{"compound": "diamond cubic Si", "space_group": "Fd-3m", "system": "Pt_Si–Se_Si center, charge 0, spin 1, about C3v symmetry, nucleus: Pt with 3 Si at 2.31 to 2.32 Å and 1 Se at 2.50 Å, part of the defect and with the most spin", "method": "DFT-HSE06", "remark": "the ground state is unsure; sensitive to the k-mesh", "site spin magnetisation (Voronoi-cell integration) [electrons]": 0.501, "integrated s spin density inside the atomic PAW sphere [electrons]": -0.003, "p-orbital spin population in the atom's PAW sphere [electrons]": 0.055, "d-projected spin magnetization within the atom's PAW sphere [electrons]": 0.150}